DFT results

Within r2SCAN+D3(BJ), a substitutional Sb impurity at the S site (3-fold site) in K2SrZn2S4 [C2/m] (1 in every 24 substituted) is found to have a total magnetic moment per cell of 1 μ_B and a largest local magnetic moment (spin contribution) of 0.339 μ_B.

Within vdW-DF-C09, N substituting for O (site 2 of 3) in Ni3V2O8 [Cmce] (1 in 16) is found to have a total magnetic moment per cell of 11 μ_B and a largest local magnetic moment (spin contribution) of 1.475 μ_B.

ordered Li2MnBr3.5Cl0.5 [P1] (two dopants in close proximity) was studied in mBEEF, where its total magnetic moment per cell equals 20 μ_B and its largest local magnetic moment (spin contribution) equals 4.569 μ_B.

Within r²SCAN, a neutral Nb-on-Mg antisite in MgNb2S4 [Pnnm] (periodic cell with 28 atoms) (remark: doubtful: a missing or small moment may come from starting with too little spin, or none) is found to have a total magnetic moment per cell of 1 μ_B and a largest local magnetic moment (spin contribution) of 0.639 μ_B.

Within CAM-B3LYP, a neutral Te vacancy (site 4 of 6) in Mo2STe3 [P3m1] (36-atom cell) (remark: doubtful) is found to have a total magnetic moment per cell of 0.500 μ_B and a largest local magnetic moment (spin contribution) of 0.163 μ_B.

A substitutional Te impurity at the Br site in CsTlBr2 [R-3m] (1 in every 14 substituted) was studied in r²SCAN, where its total magnetic moment per cell equals 1 μ_B and its largest local magnetic moment (spin contribution) equals 0.540 μ_B.

Within r2SCAN+D3(BJ), a neutral Ag monovacancy in KAgC2 [P4/mmm] (periodic cell with 32 atoms) is found to have a total magnetic moment per cell of 1 μ_B and a largest local magnetic moment (spin contribution) of 0.152 μ_B.

Co substituting for Ni in BaNiO3 [P63mc] (1 in 6) was studied in r²SCAN (remark: doubtful), where its total magnetic moment per cell equals 1 μ_B and its largest local magnetic moment (spin contribution) equals 0.902 μ_B.